Calculations on Mo2 Se2 Ta1 Te4 (R3m) with r2SCAN+rVV10 yield an avg. Bader vol. (Ta) of 14.2 Å3, an avg. Bader vol. (Mo) of 16.0 Å3, an avg. Bader vol. (Te) of 29.9 Å3 and an avg. Bader vol. (Se) of 27.2 Å3.
With DFT-r2SCAN, we obtain for Ba3 La1 O9 Ta2 (P$\bar{3}$m1) a shear modulus of 61.0 GPa, a Young's modulus of 159 GPa, a Poisson coefficient of 0.31, a density of 7.53 g/cc, a bulk modulus B of 134 GPa and a universal anisotropy factor A$_U$ of 0.92.
With r2SCAN shifted to the HSE06 gap, we obtain for Al1 Fe1 H6 Na1 (P312) an ordinary refractive index at 589 nm of 2.01 and a refractive index for 589 nm light polarised parallel to the c-axis of 1.79.
Calculations on S (P2$_1$2$_1$2$_1$) with r2SCAN+rVV10 shifted to the HSE06 gap yield a zero-frequency electronic refractive index of 2.34, an electronic dielectric constant of 5.48, an index of refraction at 589 nm of 2.49, a long-wavelength refractive-index anisotropy of 0.301, a double refraction for 589 nm light of 0.376 and a direct absorption onset at α = 1 μm⁻¹ of 2.86 eV. Experiment gives S (orthorhombic, Fddd) a refractive index of 2.04 (at 589 nm, anisotropic crystal) and a size of the birefringence of 0.282 (mean value).
With DFT-r2SCAN, we obtain for Ag3 In8 Y3 (Immm) a heat of formation of -0.38 eV/atom.
Calculations on Ho1 Se4 U1 (C2/m) with r2SCAN+rVV10 yield a magnitude of the U spin magnetic moment with spin-orbit coupling, excluding 4f moments of 1.28 Bohr magnetons.
With r2SCAN+rVV10, we obtain for C$_{17}$H$_{11}$LaO$_{11}$ (P$\bar{1}$) a valence band DOS mass of 11 m_0, a valence band effective density of states N$_v$ at 300 K of 8.9e+20 cm⁻³ and a VB1–VB2 splitting of 0.00 eV.
With DFT-r2SCAN, we obtain for As4 Zn1 (P2$_1$/c) a real part of the dielectric constant at a wavelength of 633 nm of 20 and an imaginary part of the dielectric constant at a wavelength of 633 nm of 13.
With DFT-r2SCAN, we obtain for O5 P1 Re1 (C2/c) a Pugh's ratio B/G of 1.57, a P-wave velocity V$_P$ of 5.38 km/s, a shear sound velocity of 3.16 km/s, a mean sound speed of 3.50 km/s, a Debye temperature (Θ$_D$) of 426 K and a κ$_{min}$ of 1.1 W/(m K).
Calculations on F8 I1 Rb1 (P4/nmm) with r2SCAN shifted to the HSE06 gap yield a zero-frequency electronic refractive index of 1.51, an electronic dielectric constant of 2.28, an index of refraction at 589 nm of 1.52, a long-wavelength refractive-index anisotropy of 0.039, a double refraction for 589 nm light of 0.042 and a V$_d$ of 48.
With DFT-r2SCAN, we obtain for Au8 Ca1 Ga4 (I4/mmm) an Au 5d orbital occupancy per atom of 9.7, a DOS-weighted average of E − E$_F$ over occupied Au 5d states of -4.89 eV, a Ga 4s orbital occupancy per atom of 1.2, a DOS-weighted average of E − E$_F$ over occupied Ga 4s states of -7.38 eV, a Ga 4p orbital occupancy per atom of 2.6 and a DOS-weighted average of E − E$_F$ over occupied Ga 4p states of -4.38 eV.
Calculations on CaYPd4Sn2 (P-6m2) with DFT-r2SCAN (remark: metallic, and in good metals electrons carry most of the heat) yield a Pugh's ratio B/G of 2.29, a P-wave velocity V$_P$ of 4.21 km/s, a shear sound velocity of 2.21 km/s, a mean sound speed of 2.47 km/s, a Debye temperature (Θ$_D$) of 269 K and a κ$_{min}$ of 0.64 W/(m K).
Calculations on Y4Ga5Si2 (P2/m) with DFT-r2SCAN yield a calculated band gap E$_g$ of 0.00 eV.
Calculations on PdGa2I4Br2Cl2 (C2/m) with r2SCAN+rVV10 yield an avg. Bader charge (Pd) of 0.22 e, an avg. Bader charge (Ga) of 1.31 e, an avg. Bader charge (I) of -0.16 e, an avg. Bader charge (Br) of -0.51 e and an avg. Bader charge (Cl) of -0.59 e.
Calculations on Ca1 Cr1 Fe1 P2 (I$\bar{4}$m2) with DFT-r2SCAN yield an electric field gradient V$_{zz}$ at Ca of -1.19 ×10²¹ V/m², a quadrupole asymmetry parameter for calcium of 0.00, a magnitude of the Ca quadrupole coupling constant of 1.17 MHz, a highest nuclear quadrupole resonance frequency of calcium of 0.251 MHz, an electric field gradient V$_{zz}$ at Cr of 2.92 ×10²¹ V/m² and a quadrupole asymmetry parameter for chromium of 0.00.
Calculations on O6 Ta1 Ti1 V2 (P1) with r2SCAN+U yield an avg. Bader charge (Ti) of 2.04 e, an avg. Bader charge (Ta) of 2.91 e, an avg. Bader charge (V) of 1.59 e and an avg. Bader charge (O) of -1.35 e.
Calculations on Cl4 Ga1 Hg1 (P$\bar{1}$) with r2SCAN+rVV10 yield an E_above_hull of 0.0 meV atom⁻¹, a cohesive energy (E$_{coh}$) of 2.70 eV/atom, a density of 4.31 g/cc and a spin-orbit-corrected formation energy per atom of -1.187 eV/atom.
Calculations on Ca1 Cu1 Ho1 S1 Se2 (Cmcm) with DFT-r2SCAN yield a VB1–VB2 splitting of 0.00 eV.
With DFT-HSE06, we obtain for Al4 O7 Zn1 (C2/c) a calculated minimum vertical gap between the valence and conduction bands of 5.85 eV and a calculated E$_g$ (with SOC) of 5.84 eV.
With DFT-r2SCAN, we obtain for Cu2 Sc1 Zn4 (I4/mmm) a density of states at the Fermi energy of 0.32 per eV per atom.
With DFT-r2SCAN, we obtain for Fe1 Ir6 Mn1 (P4/mmm) a density of states at the Fermi energy of 0.85 per eV per atom.
With DFT-r2SCAN, we obtain for Cu1 Pt1 Y1 (P$\bar{6}$m2) a reflectivity (450 nm) of 52 %, a reflectivity (550 nm) of 53 %, a reflectivity (633 nm) of 52 % and a reflectivity (650 nm) of 50 %.
Calculations on Cl1 F3 Os1 (P$\bar{1}$) with r2SCAN+rVV10 yield a splitting between the top valence band and the next same-spin band of 0.03 eV.
Calculations on B5 Gd1 Mg1 O10 (P2$_1$/c) with DFT-r2SCAN yield a calculated band gap E$_g$ of 4.76 eV.